DFT results

crystal; space group; functional; result
CoOs(NH3)6(SCN)6; P-1, no. 2; r2SCAN+rVV10; "magnitude of ms(Os) with SOC 0.49 Bohr magnetons; net μ_spin (SOC) 0.93 μB per formula unit"
SrPd2Sn2; C2/m, no. 12; r²SCAN; "bare Drude plasma energy 4.72 eV; lowest principal unscreened plasma frequency 4.34 eV; ħω of the lowest plasmon 12.07 eV; plasmonic figure of merit −ε′/ε″ at 633 nm 0.36; total solar absorptance of an opaque surface 41 %; T_vis of a 10 nm film 37 %"
BaRuSnP; P4/nmm, no. 129; r2SCAN+rVV10; volume 25.2 Å3/atom
CaCoN; P42/mmc; r²SCAN; effective mass of electrons 0.28 m0
Ni8Zn2In; C2/m; r²SCAN; volume 11.7 Å3/atom
vanadium; Pm-3n, no. 223; r²SCAN; magnetic moment 0.00 Bohr magnetons per atom
Sr2IrPt3Ge4; P-4m2; r²SCAN; B0 117 GPa
Rb4LiMn3Br12; Im-3m, no. 229; r2SCAN+U+rVV10; "EFG Vzz (Rb) -0.60 ×10²¹ V/m²; Rb quadrupolar asymmetry parameter ηQ 0.00; absolute value of the nuclear quadrupole coupling constant of rubidium 1.93 MHz; frequency of the uppermost Rb NQR line 0.963 MHz; EFG Vzz (Li) 0.00 ×10²¹ V/m²; EFG Vzz (Mn) -2.69 ×10²¹ V/m²"
SrYAgSe3; C2/m, no. 12; r2SCAN+rVV10; energy offset between the first and second valence bands 0.46 eV
LiBaCoH6; P312, no. 149; HSE06; theoretical VBM–CBM gap 3.33 eV
Mn3Pd12In; P4/mmm; r²SCAN; "μ0M 0.71 T; spin polarization ratio at the Fermi level -28 %"
LaPd9Au3; C2/m, no. 12; r²SCAN; "hyperbolic spectral bandwidth Δ(ħω) 0.00 eV; absorptive part ε2 of the interband dielectric function averaged from 800 to 2500 nm 41"
FrRbAg2Te2; P-3m1, no. 164; r2SCAN + spin-orbit coupling; "valence-band spin splitting 0.00 meV; valence-band spin-splitting constant 0.00 eV Å; spin-splitting energy ΔE (CB) 0.00 meV; spin-splitting parameter α of the conduction band 0.00 eV Å"
Ac2AgSbO6; C2/m, no. 12; r²SCAN; "hole effective mass along b 0.79 m0; hole effective mass mh* at 2° from [001] 1.2 m0"
BaCo6As4; I4/mmm, no. 139; r²SCAN; "EFG Vzz (Ba) -11.3 ×10²¹ V/m²; Ba quadrupolar asymmetry parameter ηQ 0.00; absolute value of the nuclear quadrupole coupling constant of barium 64.5 MHz; frequency of the uppermost Ba NQR line 32.3 MHz"
C11H11BF2O3S; P-1; r2SCAN+rVV10; "convex hull distance ΔE_hull 169 meV per atom; cohesion energy 5.04 eV/atom; ρ_calc 1.61 g/cc"